DFT results

According to r2SCAN+rVV10, the reaction Si-C + HF → Si-F + H-C of one molecule with one Si-C bond in hydrogenated a-SiC containing 42 atom % H (Si₄₀C₄₄H₆₀ supercell) (at one 1.95 Å bond picked as typical, with the attacked Si bonded to 1 H and 3 C, and the leaving C to 4 Si at angles of 108°, 109° and 110° to the bond, before the molecule comes) (remark: the glass is a bond-switching model) has a net charge on the attacked Si by Bader partitioning of 2.70 e and a QTAIM charge of the leaving C atom of -2.62 e.
According to r2SCAN+rVV10, the reaction Si-O + H2O → Si-OH + H-O of one molecule with one Si-O bond in amorphous SiO2 of ordinary density, built by bond switching (at one 1.62 Å bond picked as typical, with the attacked Si bonded to 4 O, and the leaving O to 2 Si at an angle of 157° to the bond, at the transition state) (remark: the glass is a bond-switching model) has a net charge on the attacked Si by Bader partitioning of 3.27 e, a QTAIM charge of the leaving O atom of -1.55 e, a net Bader charge on the reacting molecule's O of -1.42 e and a Bader charge on the transferred H atom of 0.68 e.
According to r2SCAN+rVV10, the reaction Si-N + H2S → Si-SH + H-N of one molecule with one Si-N bond in amorphous SiCN:H with a hydrogen content of 39 at.% (simulation cell Si₃₆N₂₂C₂₈H₅₄) (at one 1.71 Å bond picked for a low transition state, with the attacked Si bonded to 4 N, and the leaving N to 1 H and 2 Si at angles of 112° and 127° to the bond, in the product) (remark: the glass is a bond-switching model; the attacked bond doesn't fully break; the product is barely a minimum) has a net charge on the attacked Si by Bader partitioning of 2.98 e, a QTAIM charge of the leaving N atom of -1.72 e, a net Bader charge on the reacting molecule's S of -0.56 e and a Bader charge on the transferred H atom of 0.45 e.
According to r2SCAN+rVV10, the reaction Si-O + H2O → Si-OH + H-O of one molecule with one Si-O bond in OSG (SiCOH) with two methyl groups per three Si atoms (modeled as Si₂₇C₁₈O₄₅H₅₄) (at one 1.63 Å bond picked for a low transition state, with the attacked Si bonded to 4 O, and the leaving O to 2 Si at an angle of 126° to the bond, in the product) (remark: the glass is a bond-switching model) has a net charge on the attacked Si by Bader partitioning of 3.26 e, a QTAIM charge of the leaving O atom of -1.45 e, a net Bader charge on the reacting molecule's O of -1.47 e and a Bader charge on the transferred H atom of 0.64 e.